Calculated properties

| Crystal | System | Functional | E_strain [meV per atom] | Uniaxial stress (tension positive) [GPa] |
|---|---|---|---|---|
| silicon-III | +1.2% uniaxial strain along [111] | PET-MAD-S 1.6 (machine-learned potential) | 1.384 | 1.936 |
| tetragonal hafnia | +1% uniaxial strain along [110] | PET-OMat-S (machine-learned potential) | 1.462 | 4.185 |